Computed values

DFT (r2SCAN) run on cubic W4Mg3La6N16 in I-43d, No. 220 finished: enthalpy of formation = -1.2 eV atom⁻¹
r2SCAN+rVV10 run on hexagonal SnCsSb in P6_3mc, No. 186 finished: enthalpy of formation = -0.5 eV atom⁻¹